formula  symmetry  system  theory  Δz of surface Y (positive away from the slab center) [Å]
(0 0 1)-oriented orthorhombic YIrSi surface  Pnma  Y termination above Si  r2SCAN  -0.04